When Cr4CN in I-4m2 is calculated with MACE-MPA-0 (machine-learned potential), the frequency of the lowest Γ-point optical mode (negative values denote imaginary frequencies) is 130.1 cm⁻¹.